First-principles data

Ca2 Cd1 O4 Zn1 (Pm) / HSE06@PBE / calculated direct gap E_g,dir 2.976 eV
Ba1 O6 Pb1 Zr2 (P4/mmm) / r2SCAN meta-GGA / calculated direct gap E_g,dir 3.915 eV